DFT (LDA) run on TiIrSi2 (P21/m), (001) surface, 6.0 Å film finished: E_vac − E_F = 4.98 eV
AM05 run on PdSb2 (Pa-3), (001) surface, 6.5 Å film finished: E_vac − E_F = 4.45 eV